First-principles data

With rev-vdW-DF2//r2SCAN+rVV10, we obtain for the etch step (*C)2(*CH)CH + Br(g) → (*C)2(*CH)C• + HBr(g) (Br• taking H) on C(100)-(2×1):H diamond, singly H-terminated dimer atoms (cell area 1.01 nm²) (remark: not checked against measurements; the gas has taken charge in one state, which semilocal DFT tends to put too low; without the halogen atom's spin-orbit coupling) an E_ads before reaction (negative = bound) of -0.83 eV.